Calculated properties

Calculations on a-InGaZnO (In:Ga:Zn = 5:1:6) with one O atom replaced by Cl (charge +1, as a chloride ion, with Cl bonded to Zn at 2.30 Å, Zn at 2.49 Å, In at 2.56 Å, Zn at 2.69 Å) with r²SCAN (remark: a learned potential made the glass) yield a highest harmonic wavenumber of the defect's atoms, with the host held of 296 cm-1 and a Bader charge of that Cl of -0.66 e.
With r²SCAN, we obtain for fluorine interstitial defect in amorphous In-Ga-Zn oxide of metal composition In:Ga:Zn = 1:1:4 (q = -1, fluoride, d(F–Ga) = 2.00 Å, d(F–Zn) = 2.14 Å, 2.50 Å) (remark: a learned potential made the glass) a highest harmonic wavenumber of the defect's atoms, with the host held of 360 cm-1 and a Bader charge of that F of -0.80 e.
With r²SCAN, we obtain for a-InGaZnO (In:Ga:Zn = 2:2:1) with one O atom replaced by F (q = +1, Ga–F–In bridging fluoride, 1.90 Å to Ga and 2.34 Å to In) (remark: a learned potential made the glass) a highest harmonic wavenumber of the defect's atoms, with the host held of 416 cm-1 and a Bader charge of that F of -0.80 e.
Calculations on fluorine interstitial defect in amorphous In-Ga-Zn oxide of metal composition In:Ga:Zn = 5:1:3 (q = -1, fluoride, d(F–Zn) = 2.00 Å, d(F–In) = 2.24 Å, 2.57 Å) with r²SCAN (remark: a learned potential made the glass) yield a highest harmonic wavenumber of the defect's atoms, with the host held of 358 cm-1 and a Bader charge of that F of -0.80 e.
With r²SCAN, we obtain for substitutional F at the O site in low-density amorphous InGaZnO4 (ρ = 5.24 g/cm³) (fluoride-type F with two Ga nearest neighbors (1.92, 1.94 Å), defect in the +1 state) (remark: a learned potential made the glass) a highest harmonic wavenumber of the defect's atoms, with the host held of 452 cm-1 and a Bader charge of that F of -0.79 e.
Calculations on oxygen interstitial defect in amorphous In-Ga-Zn oxide of metal composition In:Ga:Zn = 1:1:2 (charge -2, as an oxide ion, with O bonded to Zn at 1.90 Å, Ga at 2.03 Å, Zn at 2.07 Å, In at 2.17 Å) with r²SCAN (remark: a learned potential made the glass) yield a highest harmonic wavenumber of the defect's atoms, with the host held of 579 cm-1 and a Bader charge of that O of -1.29 e.
With r²SCAN, we obtain for F on O's site in amorphous In-Ga-Zn oxide (In:Ga:Zn = 1:3:6) (charge -1, as a fluoride ion, with two electrons trapped near it, with F bonded to Zn at 2.01 Å, Ga at 2.03 Å) (remark: a learned potential made the glass; the ion has left its site, so it's more like an interstitial near a neutral vacancy) a highest harmonic wavenumber of the defect's atoms, with the host held of 345 cm-1 and a Bader charge of that F of -0.81 e.
Calculations on F_O in amorphous In-Ga oxide (In:Ga = 1:2) (charge -1, as a fluoride ion, with two electrons trapped near it, with F bonded to In at 2.08 Å, Ga at 2.10 Å, In at 2.36 Å) with r²SCAN (remark: a learned potential made the glass) yield a highest harmonic wavenumber of the defect's atoms, with the host held of 469 cm-1 and a Bader charge of that F of -0.79 e.
With r²SCAN, we obtain for F_O in amorphous In-Zn oxide (In:Zn = 1:2) (charge +1, as a fluoride ion, with F bonded to Zn at 1.98 Å, Zn at 2.26 Å, In at 2.33 Å) (remark: a learned potential made the glass; a lower form of another sort isn't counted) a highest harmonic wavenumber of the defect's atoms, with the host held of 363 cm-1 and a Bader charge of that F of -0.81 e.
Calculations on one added water molecule (whole or as two hydroxyls) in amorphous Ga-Zn oxide (Ga:Zn = 2:1) (charge 0, as two hydroxyls, with O bonded to Ga at 1.87 Å, Zn at 2.06 Å, and O bonded to Ga at 1.88 Å, Zn at 2.05 Å) with r²SCAN (remark: a learned potential made the glass) yield a highest harmonic wavenumber of the defect's atoms, with the host held of 3638 cm-1 and a mean Bader charge of that O of -1.28 e.
With r²SCAN, we obtain for a-InGaZnO (In:Ga:Zn = 1:2:1) with one O atom replaced by F (charge -1, as a fluoride ion, with two electrons trapped near it, with F bonded to Zn at 2.01 Å, Ga at 2.15 Å) (remark: a learned potential made the glass; the ion has left its site, so it's more like an interstitial near a neutral vacancy) a highest harmonic wavenumber of the defect's atoms, with the host held of 345 cm-1 and a Bader charge of that F of -0.81 e.
With r²SCAN, we obtain for amorphous indium gallium oxide (In:Ga = 1:5 in atomic ratio) with interstitial fluorine (q = -1, Ga–F–In bridging fluoride, 1.96 Å to Ga and 2.22 Å to In) (remark: a learned potential made the glass) a highest harmonic wavenumber of the defect's atoms, with the host held of 390 cm-1 and a Bader charge of that F of -0.79 e.